Calculated properties

Formula & Space group & Case & Functional & Remark & e²qQ/h for ²⁵Mg [MHz] & N↑ − N↓ in the atom's Voronoi cell [electrons] \\
\hline
MgO & Fm$\bar{3}$m & Rh$_{\mathrm{Mg}}$ center, charge 0, spin 1/2, about D4h symmetry, nucleus: Mg with 6 O at 1.98 to 2.12 Å, 4.26 Å from the atom with the most spin, mean of 2 alike & DD-PBE0 on HSE06 geometries & - & -6.72 & 0.007 \\
alpha-quartz SiO2 & P3221 & Mg on Si's site next to interstitial K, charge 0, spin 1/2, about C1 symmetry, nucleus: Mg with 4 O at 1.82 to 2.03 Å, part of the defect, 1.88 Å from the atom with the most spin & r²SCAN on HSE06 geometries & HSE06, which gave the structure, may spread the hole too far & 21.6 & -0.007 \\